DFT results

- CaPtO3(110) with a CaTiO3(100) overlayer: r²SCAN+rVV10 with HSE06 band edges valence offset (film less substrate) -1.09 eV, conduction offset (film less substrate) -0.275 eV
- Fm-3m HfO2(111) on Fm-3m Rb2PtCl6(111): r²SCAN+rVV10 with HSE06 band edges valence offset (film less substrate) 0.0146 eV, conduction offset (film less substrate) 2.43 eV
- tetragonal GeO2(110) with a Ba3P4(110) overlayer: r²SCAN+rVV10 with HSE06 band edges valence offset (film less substrate) 3.64 eV, conduction offset (film less substrate) 0.956 eV
- Fm-3m BaTe(100) on P63mc CdS(11-20): r²SCAN+rVV10 with HSE06 band edges valence offset (film less substrate) 0.403 eV, conduction offset (film less substrate) 0.256 eV